Within r2SCAN, an antimony-on-silicon substitution (SbSi) (site 2 of 2) in tetragonal MgHgSi2As4 in I-4, #82 (1/16 substitution) (remark: doubtful: the k-mesh, or the interpolation on it, may be too coarse) is found to have a substitutional energy of 1.48 eV.
A nickel-on-gallium substitution (NiGa) in tetragonal MnGaGe in P4/nmm, #129 (1/8 substitution) was studied in LDA (remark: doubtful), where its net magnetic moment of the simulation cell (spin only) equals 15.6 Bohr magnetons.
AuCu2 in I4/mmm was studied in r2SCAN, where its average volume per atom equals 13.5 A^3/atom.
Within r2SCAN+D3(BJ), an oxygen-on-fluorine substitution (OF) in cubic Rb2CaZnF6 in Fm-3m, #225 (1/24 substitution) is found to have a net magnetic moment of the simulation cell (spin only) of 1 Bohr magnetons and a largest local spin magnetic moment μ_spin of 0.839 Bohr magnetons.
Ta substituting for Nb (next to 5 Nb and 3 W) in Nb4W3 in R-3m (1 in 16) was studied in LDA, where its density of states N(E) averaged over approximately E_F ± 0.4 eV equals 0.854 states/eV per atom.
Within r2SCAN, In2Hf2O7 in C2/m is found to have an avg. distance from Hf to its 5 NNs of 2.028 Å.
A manganese-on-tin substitution (MnSn) in monoclinic CaLa2SnN in P2/m, #10 (1/6 substitution) was studied in r2SCAN, where its density of states N(E) averaged over approximately E_F ± 0.4 eV equals 0.432 states/eV per atom, its spin polarization P close to the Fermi level equals -15.05 %, its net magnetic moment of the simulation cell (spin only) equals 3.917 Bohr magnetons and its largest local spin magnetic moment μ_spin equals 4.828 Bohr magnetons.
Within PBEsol, a molybdenum-on-rhodium substitution (MoRh) (12-fold site) in hexagonal Rh2Al5 in P63/mmc, #194 (1/8 substitution) is found to have a substitutional energy of 2.50 eV.